Computed values

compound & symmetry & system & method & electron affinity [eV] \\
\hline
ordered Zr$_{0.5}$Ti$_{0.5}$S$_{2}$(010) surface & #11 & 7.3 Å film & PBEsol & 5.1 \\